Simulation summary

compound & symmetry & system & functional & remark & result \\
\hline
tetragonal Ir2 O6 Ti1 & P4₂/mnm & - & r2SCAN & - & atomic volume 10.6 Å³ per atom \\
orthorhombic F2 Li2 O4 P1 V1 & Pnma & - & r²SCAN+U & - & shear modulus of elasticity 41 GPa; modulus of elasticity 102 GPa \\
orthorhombic Al5 La1 Ni2 & Immm & - & r2SCAN & - & density 4.78 g cm⁻³; energy above the convex hull of competing phases -33 meV/atom; atomization energy per atom 4.54 eV/atom; electronic density of states at the Fermi level N(E_F) 0.31 per eV per atom \\
trigonal S (sulphur) & P3₂21 & (213̄0) face & r²SCAN+D4 & - & surface energy per unit area 0.13 J m⁻² \\
Zn2V2O7 & P-1 & - & r2SCAN & - & shear modulus of elasticity 41 GPa; modulus of elasticity 108 GPa \\
rhombohedral Co3 Ni5 Sc2 & R3m & - & r2SCAN & - & computed energy band gap 0.00 eV \\
hexagonal S1 Se1 V1 & P6₃mc & - & HSE06 & - & computed E_g (direct) 0.92 eV \\
tetragonal Be2 N2 O1 Si1 & I4̄m2 & - & r2SCAN & - & shear modulus of elasticity 181 GPa; modulus of elasticity 433 GPa \\
orthorhombic Cd1 In1 Mo1 O4 & Imma & - & r²SCAN+U & - & computed E_g (direct) 1.05 eV \\
monoclinic B5 C1 Si1 & Cm & (1 0 1̄) face & r2SCAN & may be polar & surface energy per unit area 2.87 J m⁻² \\
monoclinic Al6 C6 Cr8 Sc1 Zr3 & Cm & - & r2SCAN & - & atomic volume 12.8 Å³ per atom \\
trigonal As2 Be2 Ca1 & P3̄m1 & (011̄1) face & r2SCAN & - & valence band maximum below the vacuum level 3.87 eV \\